Calculated properties

Within r2SCAN on r2SCAN+rVV10 geometries, a surface Ta atom (bonded to 10 Ta, and to N of the adsorbate; 0.3 Å above the adsorbate-free surface's top heavy atom; one of 2 alike) beside intact adsorbed SiMe2(NMe2)2 on Ta(110) (clean surface) (surface concentration Γ = 0.81 nm⁻²) (remark: at best metastable, as a reacted form is lower) is found to have a Ta Bader charge (ground state) of 0.20 e and a QTAIM charge of Ta in the presence of the core hole, including the hole's charge of -0.50 e. Within r2SCAN, amorphous Mo$_2$C with one added Ta atom (geometry-optimized from the largest cavities, site average) (remark: a learned potential made the glass) is found to have a Bader charge of Ta at its equilibrium site of 1.17 e, a volume of the Bader basin of Ta at its resting site of 13.5 Å^3, a magnetic moment of Ta at rest of 0 μB and a shortest interatomic distance from Ta after relaxation of 2.15 Å. A Ta atom (bonded to 5 Cl, and to O of the surface) of intact adsorbed TaCl5 on clean MgO(100) surface (surface concentration Γ = 0.71 nm⁻²) was studied in r2SCAN on r2SCAN+rVV10 geometries (remark: a bond of the surface opens; less sure, as electrons probably drifted into a level that the hole pulls down), where its QTAIM charge of Ta in the presence of the core hole, including the hole's charge equals 2.30 e and its Bader electrons gained by the adsorbate upon core-hole creation (overestimates the charge transfer) equals 0.48. Substitutional Ta on the Ti site in Ti$_2$CN (I4$_1$/amd, no. 141) (atomically ordered alloy) was studied in r2SCAN, where its Ta Bader charge equals 2.15 e, its magnetic moment on the Ta atom equals 0 μB, its trace of the relaxation volume tensor equals 2.7 Å^3, its d$_{min}$(Ta-C) equals 2.13 Å and its d$_{min}$(Ta-N) equals 2.14 Å.